Simulation summary

Q: What does r²SCAN give for triclinic Hg<sub>4</sub>Cd<sub>3</sub>STe<sub>6</sub> (P1)?
A: The lattice constant a is 4.585 Å, the lattice constant b is 7.927 Å and the lattice constant c is 13.66 Å.

Q: What does r²SCAN give for lead incorporated on the magnesium sublattice (4-fold site) in beta′-Mg<sub>9</sub>Si<sub>5</sub> (1 in every 18 substituted)?
A: The lattice constant a is 7.227 Å, the lattice constant c is 12.35 Å, the mean distance from the doped site to its 4 nearest neighbours is 2.921 Å and the change in volume per atom is 2.352 %.

Q: What does r²SCAN give for monoclinic TaHf<sub>2</sub>ScC<sub>4</sub> (P2/m)?
A: The lattice constant a is 5.601 Å, the lattice constant b is 3.243 Å and the lattice constant c is 5.625 Å.

Task: estimate the PBEsol result for monoclinic Co<sub>4</sub>Rh<sub>2</sub>Ir (C2/m).
Answer: lattice constant a 8.505 Å, lattice constant b 2.607 Å, lattice constant c 7.587 Å, density 12.55 g/cm³, mean distance to the nearest neighbour 2.510 Å and β of the conventional cell 94.35 °